Simulation summary

bare rutile SnO2(110), ordered monolayer of the carboxylic acid C12H24O2 (R-COOH → RCOO* + H*, R = undecyl, H* on a surface anion), 2.33 molecules per nm², 1 per cell / rev-vdW-DF2 (remark: this kind of calculation missed its lab check; sensitive to the slab's thickness; such changes were mostly too negative) / ΔWF upon coating (vacuum-level offset, band bending not included) -1.98 eV
amorphous 4:1:1 indium-gallium-zinc oxide, Ga atom (bonded to 4 O; 3.76 Å from the defect) at an O vacancy holding one H (charge -1; as H on metal; the missing O was bonded to 3 In; nearest metals In at 1.4 Å, In at 2.2 Å, In at 2.6 Å, In at 3.6 Å and Ga at 3.8 Å) / LAK on r2SCAN geometries (remark: such values missed their lab check; a learned potential made the glass; metals trap two of the electrons, and in HSE06 such forms are almost never as stable as charge +1; includes a lasting rearrangement of the glass) / ⁷¹Ga quadrupole coupling constant (C_Q) -10.2 MHz
isolated slab of 8 cation layers cleaved from bulk Fm-3m fluorite CeO₂ parallel to (110), with 2 HCl taken up on each face per 42 Å² cell / r2SCAN+rVV10 (remark: not checked against measurements; sensitive to the arrangement of H) / average Bader charge on the cations of cation plane 7, counting from the surface of higher vacuum energy 2.38 e / average Bader charge on the cations of cation plane 8, counting from the surface of higher vacuum energy 2.35 e
a Si dangling bond (backed by three O) near the interface of SiO2 on Si(001) (model 2), 2.6 Å into the amorphous SiO2 from interface 1, total charge 0, reaction: Si• + H2O → Si-OH + H / HISS (remark: one path at one site in one model; the bonds that change differ from those named; the products have a lower arrangement; not checked against measurements) / Ea,rev 1.22 eV
near-interface Ge dangling bond with two Si and one Ge back-bonds at SiO₂ on strain-relaxed Si₀.₅Ge₀.₅(001), 0.5 Å into the Si0.5Ge0.5 from interface 2, total charge +1, reaction: Ge-H + H in a bond of the channel → bare Ge + H2 / r2SCAN + transition-state theory with a kT/h prefactor (remark: one path at one site in one model; the same calculation in HSE06 missed its lab check) / log10 of the ZPE-corrected reverse rate constant in s⁻¹ at 125 °C 6.8 / log10 of the ZPE-corrected reverse rate constant in s⁻¹ at 400 °C 9.5
adsorbate-free Ir(111), band of the antisymmetric N-C stretch of CH3 bonded to N (mixed with the rock of CH3 bonded to N; the higher in wavenumber of 2 such; one mode per cell) at the reacting site before the step SiMe3* → SiMe2* + Me* (earlier: SiMe3(NMe2) dissociates at its bond to NMe2), 1.0 nm² cell / PBEsol (remark: not checked against measurements) / surface-normal component of the infrared intensity per cell 0.0 km/mol
B diffusion along the Σ5(310)[001] STGB in fcc Cu / RPBE (remark: the same calculation in r2SCAN missed its lab check) / ΔE_sub of B relative to the most stable B state there 0.79 eV / interstitial B energy relative to the most stable B site there 0.00 eV
amorphous In-Ga oxide (In:Ga = 1:5), Ga atom (bonded to 4 O; 3.46 Å from the defect) at interstitial H (charge +1; as a hydroxyl; nearest metals Ga at 2.4 Å, Ga at 2.5 Å, Ga at 2.6 Å, Ga at 3.0 Å and Ga at 3.4 Å) / r2SCAN (remark: such values missed their lab check; a learned potential made the glass) / ⁷¹Ga quadrupole coupling constant (C_Q) 14.9 MHz / electric field gradient asymmetry parameter 0.80